DFT results

compound & symmetry & case & method & V/N [Å³ per atom] \\
\hline
Ir$_3$AgCu$_4$ & No. 8 & +0.5% biaxial strain in the (001) plane & DFT-PBEsol & 13 \\
Sr4Sn3O10 & I4/mmm & - & DFT-PBEsol & 14 \\